Calculated properties

[the filling of voids (a learned potential's choice of filling)] ZnCoFe4O8 (F-43m): inserted Li per f.u. = 2